DFT results

| formula | space group | case | method | remark | result | experiment |
|---|---|---|---|---|---|---|
| CrPd₁₂Bi₃ | P4/mmm | neutral palladium antisite on the bismuth site (PdBi) (site 2 of 2), 32-atom cell, from the pure elements | PET-OMat-S (machine-learned potential) | - | formation energy 0.58 eV | - |
| La₃Ni₄Si₂ | C2/m | (110) face, 14.9 Å film | r²SCAN | - | calculated band gap 0.00 eV | - |
| CdO | Fm-3m | - | r²SCAN | doubtful: two programs disagree under PBEsol | refractive index at 193 nm 2.026 | refractive index = 2.49 (NaCl type, average over various wavelengths) |
| SnPt₃S₄Se₄ | P3̄m1 | neutral platinum antisite on the sulfur site (PtS) (site 1 of 2), 36-atom cell | rVV10 | - | calculated widest gap near the Fermi level 0.310 eV; calculated gap between filled and empty levels 0.310 eV | - |
| Ag₃Cd₂BiO₆ | C2/m | (010) face, 10.1 Å film | r²SCAN | - | ionization energy 5.18 eV | - |
| Ta₂MoGa₂ | P4/mbm | - | GGA-PBEsol | - | volume 15.7 Å³/atom | - |
| TaAu₄ | C2/m | indium-on-gold substitution (InAu) (site 2 of 2), 1 in 24 | r²SCAN | - | lattice constant a 8.908 Å; lattice constant b 4.284 Å; lattice constant c 6.246 Å; mean distance from the doped site to its 12 nearest neighbours 2.941 Å; change in volume per atom 0.931 % | - |
| Hf₆CN₅ | Cmmm | (010) face, 20.4 Å film | GGA-PBEsol | - | surface energy 1.54 J/m2 | - |
| GeS | - | nitrogen-on-sulfur substitution (NS) in a sheet, 6.25% N | GGA-PBEsol | doubtful: a missing or small moment may come from starting with too little spin, or none | density of states within about 0.4 eV of the Fermi level 0.153 states/eV per atom | - |
| Ta2TiSi3C6 | P3m1 | neutral Ti-on-Ta antisite (site 1 of 2), 36-atom cell, from the pure elements | r²SCAN+D3(BJ) | - | formation energy -0.69 eV | - |
| In₅GaAsSb₅ | P3m1 | selenium-on-arsenic substitution (SeAs), 1 in 4 | r²SCAN | - | lattice constant a 4.549 Å; lattice constant c 22.31 Å; mean distance from the doped site to its 4 nearest neighbours 2.837 Å; change in volume per atom 0.779 % | - |
| Cs₂PbPdCl₆ | Fm3̄m | platinum-on-palladium substitution (PtPd), 1 in 4 | MS2 | doubtful: it includes the strain energy of another functional's geometry | substitution energy 1.09 eV | - |
| Nb3Ru4Al | P4/mmm | (110) surface, 8.7 Å film | HSE | doubtful | density of states within about 0.2 eV of the Fermi level 0.357 states/eV per atom | - |
| TaNb₂O₆ | P4₂/mnm | (101) face, 8.6 Å film | TASK | - | work function 3.88 eV | - |
| RhPd3Ge4 | Pm | neutral Pd interstitial, 32-atom cell | HSE | - | density of states within about 0.4 eV of the Fermi level 0.208 states/eV per atom | - |
| rhombohedral BaBiO₃ | - | yttrium-on-barium substitution (YBa), 1 in 6 | PET-OMat-S (machine-learned potential) | - | substitution energy -1.84 eV | - |
| CrRh₃ | P6₃/mmc | (0001) face, 8.4 Å film | GGA-PBEsol | - | work function 5.28 eV | - |
| YNb₂Ru₃ | P4/mmm | - | HSE | doubtful: it includes the strain energy of another functional's geometry | formation energy -0.46 eV/atom | - |
| Ca₃CuRhO₆ | C2/c | neutral oxygen self-interstitial (Oᵢ), 44-atom cell, from the pure elements | r²SCAN | doubtful: it includes the strain energy of another functional's geometry | formation energy 0.51 eV | - |
| Ta₃TiC₄ | I4/mmm | - | TM | - | density of states within about 0.2 eV of the Fermi level 0.308 states/eV per atom | - |
| CdZnTe2 | Pmc21 | (110) surface, 11.5 Å film | r²SCAN | - | surface energy 0.25 J/m2 | - |
| LiFeSn₂O₆ | C2/c | - | r²SCAN | not the ground state | formation energy -1.74 eV/atom | - |
| PdNiAu₆ | I4/mmm | (100) face, 8.1 Å film | SevenNet-l3i5 (machine-learned potential) | - | surface energy 0.88 J/m2 | - |
| AgIn₂ | Fm3̄m | neutral silver vacancy defect (VAg), 24-atom cell | SOGGA | doubtful | density of states within about 0.4 eV of the Fermi level 0.372 states/eV per atom | - |
| AuBiO₂ | - | (001) film, about 12 Å thick (on the ordered crystal's own axes) | HISS | - | calculated smallest direct gap 3.012 eV | - |
| W₂Mo₃N₅ | P6̄m2 | - | r²SCAN | - | lattice constant a 2.860 Å; lattice constant c 14.40 Å | - |
| Y₅Ga₂Sn | Fmmm | indium-on-tin substitution (InSn), 1 in 4 | HISS | - | density of states within about 0.4 eV of the Fermi level 0.618 states/eV per atom | - |
| Hf₅Se₇Te₃ | Cm | neutral tellurium self-interstitial (Teᵢ), 30-atom cell | HISS+SOC | - | calculated widest gap near the Fermi level 0.440 eV; calculated gap between filled and empty levels 0.440 eV | - |
| Ti₂InGa | P4/mmm | (110) face, 6.1 Å film | DFT-LDA | - | density of states within about 0.2 eV of the Fermi level 1.349 states/eV per atom | - |
| Cd2Hg2SSe3 | P3m1 | neutral Se vacancy (site 2 of 3), 32-atom cell, from the pure elements | vdW-DF2 | doubtful: it includes the strain energy of another functional's geometry | formation energy 1.90 eV | - |
| Mg₃La₃Ir₂Au | P31m | neutral lanthanum vacancy defect (VLa), 27-atom cell, from the pure elements | HSE | doubtful: it includes the strain energy of another functional's geometry | formation energy 2.97 eV | - |
| CrB-type NiB | - | arsenic-on-nickel substitution (AsNi), 1 in 12 | GGA-PBEsol | - | substitution energy 4.84 eV | - |